Simulation summary

| Formula | Space group | Theory | Result |
|---|---|---|---|
| monoclinic F7Hg3Rb | C2/m, #12 | r²SCAN | electron effective mass m_e* along the b direction 0.40 m0; effective mass m_n* for electrons 10° away from [10−1] 0.46 m0; effective mass m_n* for electrons 3° away from [101] 0.48 m0 |
| orthorhombic Er3FO10Se2Si | Pnna, #52 | r²SCAN | electron effective mass m_e* along the b direction 1.4 m0; electron effective mass along the c axis 4.7 m0; conduction-band effective mass along a 38 m0 |
| KLiSnS2 | C2/m | r2SCAN+rVV10 | electron effective mass m_e* along the b direction 0.20 m0; effective mass m_n* for electrons 3° away from [10−1] 0.48 m0; electron effective mass m_e* at 24° from the (001) normal 0.65 m0 |
| triclinic C18H13BrS | P-1, #2 | r2SCAN+rVV10 | effective mass m_n* for electrons 21° away from [10−1] 6.3 m0; effective mass m_n* for electrons 2° away from [101] 10 m0 |
| orthorhombic Ba2MnO22Sr6Ti7 | Cmm2, #35 | r2SCAN+U | electron effective mass along the c axis 0.51 m0; conduction-band effective mass along a 1.1 m0; electron effective mass m_e* along the b direction 1.1 m0 |
| KY(CO3)2 | C2/c | r²SCAN | m_e* at 2° from the (100) plane normal 1.0 m0; electron effective mass m_e* along the b direction 1.1 m0; electron effective mass along a direction 2° from [001] 2.9 m0 |
| monoclinic F2O9Pb2Ti4 | C2/m, #12 | r²SCAN | electron effective mass m_e* along the b direction 0.95 m0; electron effective mass along a direction 10° from [001] 5.2 m0; m_e* at 10° from the (100) plane normal 28 m0 |
| orthorhombic F10Pb3Zr | Cmcm, #63 | r²SCAN | electron effective mass along the c axis 0.93 m0; conduction-band effective mass along a 1.3 m0; electron effective mass m_e* along the b direction 3.7 m0 |
| monoclinic Br5LiPuRb | C2/c, #15 | r2SCAN+rVV10 | electron effective mass along a direction 2° from [001] 10 m0 |
| tetragonal AgLiTe4Tl2 | I-4, #82 | r2SCAN+rVV10 | electron effective mass in the ab plane 0.081 m0; electron effective mass along the c axis 0.095 m0 |
| Sr3Pa2MgP6 | C2/m | r2SCAN+rVV10 | effective mass m_n* for electrons 3° away from [101] 0.57 m0; electron effective mass m_e* along the b direction 0.68 m0; effective mass m_n* for electrons 2° away from [10−1] 1.2 m0 |
| monoclinic AuLaO3 | P2_1/m, #11 | r²SCAN | electron effective mass m_e* along the b direction 1.8 m0; conduction-band effective mass along a 2.0 m0; out-of-plane (⊥ ab) electron effective mass m* 46 m0 |
| orthorhombic BaPtS2 | Cmcm, #63 | r2SCAN+rVV10 | electron effective mass along the c axis 0.42 m0; conduction-band effective mass along a 0.86 m0; electron effective mass m_e* along the b direction 0.92 m0 |
| monoclinic AgO2Sr | C2/m, #12 | r²SCAN | effective mass of electrons in the [101] direction 0.46 m0; electron effective mass m_e* along the b direction 0.51 m0; electron effective mass along a direction 26° from [001] 6.6 m0 |
| orthorhombic LiO8Pa2Ta | Cmmm, #65 | r²SCAN | electron effective mass along the c axis 5.0 m0; conduction-band effective mass along a 5.6 m0; electron effective mass m_e* along the b direction 6.1 m0 |
| monoclinic Cl6OsPb | C2/c, #15 | r2SCAN+rVV10 | electron effective mass m_e* along the b direction 9.3 m0; electron effective mass along a direction 13° from [001] 20 m0; m_e* at 13° from the (100) plane normal 37 m0 |
| monoclinic C10H12CoN2O8S2 | C2/c, #15 | r2SCAN+rVV10 | effective mass m_n* for electrons 2° away from [101] 30 m0 |
| Rb2YUSe4 | P2/m | r2SCAN+rVV10 | electron effective mass m_e* along the b direction 0.34 m0; electron effective mass along a direction 6° from [100] 0.41 m0; electron effective mass m_e* at 6° from the (001) normal 0.71 m0 |
| Y2BiH3 | C2/m | r²SCAN | electron effective mass along a direction 6° from [001] 0.33 m0; m_e* at 6° from the (100) plane normal 0.55 m0; electron effective mass m_e* along the b direction 0.77 m0 |
| monoclinic BiCuO6Te | P2/c, #13 | r²SCAN | electron effective mass along the c axis 2.9 m0; electron effective mass m_e* along the b direction 3.1 m0 |
| orthorhombic CdRbTbTe3 | Cmcm, #63 | r2SCAN+rVV10 | conduction-band effective mass along a 0.24 m0; electron effective mass along the c axis 1.3 m0; electron effective mass m_e* along the b direction 1.7 m0 |
| tetragonal Cl6NaPu2 | P4_2/mnm, #136 | r2SCAN+rVV10 | electron effective mass in the ab plane 26 m0 |
| monoclinic MnNa2Se4Th | P2/m, #10 | r2SCAN+rVV10 | effective mass of electrons in the [101] direction 0.58 m0; electron effective mass m_e* along the b direction 0.61 m0; effective mass m_n* for electrons 2° away from [10−1] 6.0 m0 |
| orthorhombic EuSe4Y2 | Pnma, #62 | r2SCAN+rVV10 | electron effective mass m_e* along the b direction 0.33 m0; electron effective mass along the c axis 0.74 m0; conduction-band effective mass along a 1.5 m0 |